r2SCAN+rVV10 predicts that a freestanding (001)-oriented tetragonal Hf0.5Zr0.5O2 (P42/nmc) thin film with a thickness of 6 cation layers (clean (2×1) surface unit cell, Hf planes alternating with Zr planes, indexed to a 3.6 × 3.6 × 5.2 Å bulk cell) (remark: not checked against measurements; it may have no barrier to the lower form; only metastable) has an average surface M–O_2c bond length of 2.02 Å, an average Bader charge of 2-fold coordinated surface O of -1.27 e, an average surface M–O_4c bond length of 2.25 Å and an average Bader charge of 4-fold coordinated surface O of -1.33 e.